First-principles data

Q: What does DFT-r2SCAN give for Ti2FeCo (Fm-3m)?
A: The unscreened plasma energy of free electrons is 4.60 eV, the lowest plasmon is 15.92 eV, the sunlight absorbed by an opaque piece is 45 %, the daylight through a 10 nm film is 17 % and the mean interband ε2 from 800 to 2500 nm is 17.

Q: What does DFT-r2SCAN give for Ca₃Au₃Sn₂ (Cmcm, no. 63)?
A: The unscreened plasma energy of free electrons is 3.41 eV, the least unscreened plasma energy over polarisations is 2.46 eV, the lowest plasmon is 11.51 eV, the plasmonic quality −ε1/ε2 at 633 nm is 0.32, the sunlight absorbed by an opaque piece is 41 % and the daylight through a 10 nm film is 31 %.

Task: estimate the DFT-r2SCAN result for EuGa₄ (I4/mmm, no. 139).
Answer: unscreened plasma energy of free electrons 4.45 eV, least unscreened plasma energy over polarisations 2.89 eV, lowest plasmon 13.63 eV, sunlight absorbed by an opaque piece 38 %, daylight through a 10 nm film 16 % and width of hyperbolic range 0.00 eV

Q: What does DFT-r2SCAN give for TaFe2Pt (I-4m2)?
A: The unscreened plasma energy of free electrons is 4.35 eV, the least unscreened plasma energy over polarisations is 4.04 eV, the lowest plasmon is 14.05 eV, the sunlight absorbed by an opaque piece is 45 %, the daylight through a 10 nm film is 18 % and the width of hyperbolic range is 0.00 eV.

Q: What does DFT-r2SCAN give for La2ScZrAs4 (P2/m)?
A: The unscreened plasma energy of free electrons is 3.56 eV, the least unscreened plasma energy over polarisations is 3.48 eV, the lowest plasmon is 0.88 eV, the width of clear window above plasmon is 0.03 eV, the sunlight absorbed by an opaque piece is 60 % and the daylight through a 10 nm film is 33 %.

Q: What does DFT-r2SCAN give for NbPt12Ga3 (P4/mmm)?
A: The unscreened plasma energy of free electrons is 2.80 eV, the least unscreened plasma energy over polarisations is 2.59 eV, the sunlight absorbed by an opaque piece is 41 %, the daylight through a 10 nm film is 10 %, the width of hyperbolic range is 0.00 eV and the mean interband ε2 from 800 to 2500 nm is 31.

Q: What does DFT-r2SCAN give for MgIrZn4 (P6/mmm)?
A: The unscreened plasma energy of free electrons is 6.02 eV, the least unscreened plasma energy over polarisations is 4.82 eV, the lowest plasmon is 14.68 eV, the plasmonic quality −ε1/ε2 at 633 nm is 0.58, the sunlight absorbed by an opaque piece is 36 % and the daylight through a 10 nm film is 32 %.

Task: estimate the DFT-r2SCAN result for Nb₁₄IrPd (Cmmm, no. 65).
Answer: unscreened plasma energy of free electrons 5.05 eV, least unscreened plasma energy over polarisations 4.48 eV, lowest plasmon 11.32 eV, plasmonic quality −ε1/ε2 at 633 nm 0.42, sunlight absorbed by an opaque piece 30 % and daylight through a 10 nm film 18 %

Q: What does DFT-r2SCAN give for ditungsten boride (I4/mcm, no. 140)?
A: The unscreened plasma energy of free electrons is 6.12 eV, the least unscreened plasma energy over polarisations is 5.85 eV, the sunlight absorbed by an opaque piece is 41 %, the daylight through a 10 nm film is 22 %, the width of hyperbolic range is 0.00 eV and the mean interband ε2 from 800 to 2500 nm is 25.

Q: What does DFT-r2SCAN give for LaAg₂Ga₂ (P4/nmm, no. 129)?
A: The unscreened plasma energy of free electrons is 5.00 eV, the least unscreened plasma energy over polarisations is 4.43 eV, the lowest plasmon is 11.87 eV, the plasmonic quality −ε1/ε2 at 633 nm is 0.65, the sunlight absorbed by an opaque piece is 36 % and the daylight through a 10 nm film is 34 %.

Q: What does DFT-r2SCAN give for La₃Rh₄In₇ (C2/m, no. 12)?
A: The unscreened plasma energy of free electrons is 3.22 eV, the least unscreened plasma energy over polarisations is 2.13 eV, the lowest plasmon is 12.16 eV, the plasmonic quality −ε1/ε2 at 633 nm is 0.32, the sunlight absorbed by an opaque piece is 39 % and the daylight through a 10 nm film is 27 %.

Task: estimate the DFT-r2SCAN result for V₄CuAlC₂ (P6̄m2, no. 187).
Answer: unscreened plasma energy of free electrons 2.95 eV, least unscreened plasma energy over polarisations 2.04 eV, lowest plasmon 13.46 eV, plasmonic quality −ε1/ε2 at 633 nm 0.03, sunlight absorbed by an opaque piece 44 % and daylight through a 10 nm film 25 %

Task: estimate the DFT-r2SCAN result for Y2ScRh3 (Cmmm).
Answer: unscreened plasma energy of free electrons 4.53 eV, least unscreened plasma energy over polarisations 4.14 eV, lowest plasmon 11.30 eV, plasmonic quality −ε1/ε2 at 633 nm 0.43, sunlight absorbed by an opaque piece 41 % and daylight through a 10 nm film 45 %

Task: estimate the DFT-r2SCAN result for Ca₂Ir₄ZnAs₃ (P4̄m2, no. 115).
Answer: unscreened plasma energy of free electrons 3.38 eV, least unscreened plasma energy over polarisations 2.87 eV, lowest plasmon 18.74 eV, sunlight absorbed by an opaque piece 45 %, daylight through a 10 nm film 26 % and width of hyperbolic range 0.00 eV

Task: estimate the DFT-r2SCAN result for Ca₂PdPt₃Ga₄ (P4̄m2, no. 115).
Answer: unscreened plasma energy of free electrons 4.18 eV, least unscreened plasma energy over polarisations 3.53 eV, lowest plasmon 13.77 eV, plasmonic quality −ε1/ε2 at 633 nm 0.95, sunlight absorbed by an opaque piece 31 % and daylight through a 10 nm film 33 %

Task: estimate the DFT-r2SCAN result for CaAg₆Ge₂ (P4/mmm, no. 123).
Answer: unscreened plasma energy of free electrons 5.47 eV, least unscreened plasma energy over polarisations 5.35 eV, lowest plasmon 10.39 eV, plasmonic quality −ε1/ε2 at 633 nm 0.60, sunlight absorbed by an opaque piece 34 % and daylight through a 10 nm film 29 %

Task: estimate the DFT-r2SCAN result for Ta₃Fe₂ (P4/mmm, no. 123).
Answer: unscreened plasma energy of free electrons 4.33 eV, least unscreened plasma energy over polarisations 2.83 eV, lowest plasmon 21.08 eV, sunlight absorbed by an opaque piece 40 %, daylight through a 10 nm film 20 % and width of hyperbolic range 0.00 eV

Task: estimate the DFT-r2SCAN result for CaAl₃Si (I4mm, no. 107).
Answer: unscreened plasma energy of free electrons 5.57 eV, least unscreened plasma energy over polarisations 3.61 eV, lowest plasmon 14.21 eV, sunlight absorbed by an opaque piece 39 %, daylight through a 10 nm film 15 % and width of hyperbolic range 0.11 eV

Task: estimate the DFT-r2SCAN result for TiRh2 (Pnma).
Answer: unscreened plasma energy of free electrons 2.37 eV, least unscreened plasma energy over polarisations 2.11 eV, lowest plasmon 10.49 eV, sunlight absorbed by an opaque piece 40 %, daylight through a 10 nm film 14 % and width of hyperbolic range 0.00 eV

Q: What does DFT-r2SCAN give for Sc₃ZrSn₂ (Cmmm, no. 65)?
A: The unscreened plasma energy of free electrons is 2.63 eV, the least unscreened plasma energy over polarisations is 1.99 eV, the lowest plasmon is 14.64 eV, the sunlight absorbed by an opaque piece is 48 %, the daylight through a 10 nm film is 29 % and the width of hyperbolic range is 0.00 eV.

Task: estimate the DFT-r2SCAN result for Ti5Ir4Zn (P4/mmm).
Answer: unscreened plasma energy of free electrons 4.84 eV, least unscreened plasma energy over polarisations 2.71 eV, lowest plasmon 13.18 eV, sunlight absorbed by an opaque piece 42 %, daylight through a 10 nm film 25 % and width of hyperbolic range 0.00 eV

Task: estimate the r2SCAN+rVV10 result for BaAg₅Se₄ (Immm, no. 71).
Answer: unscreened plasma energy of free electrons 2.37 eV, least unscreened plasma energy over polarisations 0.67 eV, lowest plasmon 12.47 eV, sunlight absorbed by an opaque piece 72 %, daylight through a 10 nm film 68 % and width of hyperbolic range 0.34 eV

Task: estimate the DFT-r2SCAN result for Pd4Zn2InSn (P4/mmm).
Answer: unscreened plasma energy of free electrons 7.69 eV, least unscreened plasma energy over polarisations 7.50 eV, lowest plasmon 12.18 eV, plasmonic quality −ε1/ε2 at 633 nm 2.1, sunlight absorbed by an opaque piece 26 % and daylight through a 10 nm film 63 %

Task: estimate the DFT-r2SCAN result for La₃NiPt₂Sn₃ (P6̄2m, no. 189).
Answer: unscreened plasma energy of free electrons 2.43 eV, least unscreened plasma energy over polarisations 2.05 eV, lowest plasmon 13.49 eV, sunlight absorbed by an opaque piece 46 %, daylight through a 10 nm film 27 % and width of hyperbolic range 0.00 eV

Q: What does DFT-r2SCAN give for CaYAuIn (P4mm, no. 99)?
A: The unscreened plasma energy of free electrons is 4.53 eV, the least unscreened plasma energy over polarisations is 3.97 eV, the lowest plasmon is 11.68 eV, the plasmonic quality −ε1/ε2 at 633 nm is 0.15, the sunlight absorbed by an opaque piece is 39 % and the daylight through a 10 nm film is 33 %.

Task: estimate the DFT-r2SCAN result for LaY₂Pt₂AgIn₃ (Amm2, no. 38).
Answer: unscreened plasma energy of free electrons 3.57 eV, least unscreened plasma energy over polarisations 2.45 eV, lowest plasmon 12.06 eV, plasmonic quality −ε1/ε2 at 633 nm 0.14, sunlight absorbed by an opaque piece 43 % and daylight through a 10 nm film 27 %

Q: What does DFT-r2SCAN give for Y6SnS5 (C2/m)?
A: The unscreened plasma energy of free electrons is 3.94 eV, the least unscreened plasma energy over polarisations is 3.73 eV, the lowest plasmon is 17.30 eV, the sunlight absorbed by an opaque piece is 47 %, the daylight through a 10 nm film is 53 % and the width of hyperbolic range is 0.00 eV.

Task: estimate the DFT-r2SCAN result for Y3Zn3Ge2 (Cmcm).
Answer: unscreened plasma energy of free electrons 2.79 eV, least unscreened plasma energy over polarisations 2.21 eV, lowest plasmon 14.24 eV, sunlight absorbed by an opaque piece 50 %, daylight through a 10 nm film 29 % and width of hyperbolic range 0.00 eV

Q: What does DFT-r2SCAN give for Sr₂Pd₃CuSi₂ (P3m1, no. 156)?
A: The unscreened plasma energy of free electrons is 5.72 eV, the least unscreened plasma energy over polarisations is 1.16 eV, the lowest plasmon is 12.13 eV, the plasmonic quality −ε1/ε2 at 633 nm is 0.83, the sunlight absorbed by an opaque piece is 36 % and the daylight through a 10 nm film is 51 %.

Task: estimate the DFT-r2SCAN result for MgV₂Ir₃ (P4/mmm, no. 123).
Answer: unscreened plasma energy of free electrons 5.10 eV, least unscreened plasma energy over polarisations 3.69 eV, lowest plasmon 13.75 eV, sunlight absorbed by an opaque piece 37 %, daylight through a 10 nm film 15 % and width of hyperbolic range 0.00 eV

Q: What does DFT-r2SCAN give for Fe2Co (I4/mmm)?
A: The unscreened plasma energy of free electrons is 6.81 eV, the least unscreened plasma energy over polarisations is 6.67 eV, the lowest plasmon is 6.92 eV, the plasmonic quality −ε1/ε2 at 633 nm is 0.10, the sunlight absorbed by an opaque piece is 37 % and the daylight through a 10 nm film is 26 %.

Task: estimate the DFT-r2SCAN result for Li2CdPb (Fm-3m).
Answer: unscreened plasma energy of free electrons 6.92 eV, lowest plasmon 10.71 eV, plasmonic quality −ε1/ε2 at 633 nm 1.0, sunlight absorbed by an opaque piece 25 %, daylight through a 10 nm film 16 % and mean interband ε2 from 800 to 2500 nm 14